First-principles data

At the r²SCAN level, N2TeTh2 (space group No. 139) shows an E_form of -2.1 eV/atom. According to HSE06 with spin-orbit coupling, CsIO3 (space group No. 221) has a HSE06+SOC band gap of 0.00 eV, a signed inversion gap at the HSE06 level (positive if normal, negative if inverted) of -3.63 eV and a topological gap (HSE06) of 0.00 eV. At the PBEsol, at 300 K with vibrations level, CaPtSi3 (space group No. 107) shows a finite-temperature volume V at room temperature (DFT-PBEsol, vibrations included) of 17.58 Å³ per atom. According to HSE06, BeCO3 (space group No. 36) has a computed VBM–CBM gap of 6.0 eV. At the HSE06 level, zinc-blende Ge0.5Si0.5 shows a computed minimum direct band gap of 2.62 eV. At the linear response in r2SCAN level, La2CH (space group R-3m) shows a λ of 0.47. At the r²SCAN level, AgNNi2Pd (space group No. 123) shows a total magnetic moment per atom of 0.3 Bohr magnetons per atom. At the HSE06 level, Mg3GeSe4 (space group R3m) shows a computed VBM–CBM gap of 0.2 eV. At the r²SCAN level, Hf2PtH2 (space group I4/mmm) shows an E_form of -0.7 eV/atom. According to HSE06, AgBiLi2 (space group No. 216) has an E_form of -0.4 eV/atom. According to r2SCAN+rVV10, Tl2CdSiTe4 (space group I-42m) has a lowest optical phonon frequency of 26 cm^-1 and a highest Γ-point phonon frequency including LO–TO splitting of 347 cm^-1. According to r²SCAN, CaNRu (space group No. 131) has a mean atomic volume of 16 Å³ per atom. According to r2SCAN+rVV10, ClSSe4Th2 (space group No. 25) has a flat-surface solar absorptance of 61 %, a plasmonic figure of merit −ε′/ε″ at 633 nm of 0.00 and an optical reflectivity at a wavelength of 633 nm of 39 %. At the r²SCAN level, O2Sc2Se (space group No. 164) shows an E_form of -3.2 eV/atom. At the r²SCAN level, Ca3K2Na7O4 (space group No. 166) shows a mean atomic volume of 26 Å³ per atom. At the r2SCAN+rVV10 level, PbZrCl2 (space group P-6m2) shows a transparency bandwidth above the lowest plasmon energy of 0.00 eV, a hyperbolic bandwidth of 2.41 eV, a CIELAB chroma of 17, a L* colour parameter of 67, an a* value of 9 and a CIELAB yellow-blue coordinate b* of -14.